[r²SCAN] tetragonal WCrSr2O6 (I4/mmm): maximum local moment m_max = 2.19 μ_B, μ_0M = 0.19 T, Fermi-level spin polarization magnitude = 100 %, energy of the lowest non-ferromagnetic order relative to the ferromagnetic state = 67 meV per magnetic atom
[r2SCAN+U] monoclinic CoH3F6 (C2/m): maximum local moment m_max = 3.18 μ_B, μ_0M = 0.00 T, energy of the lowest non-ferromagnetic order relative to the ferromagnetic state = -7 meV per magnetic atom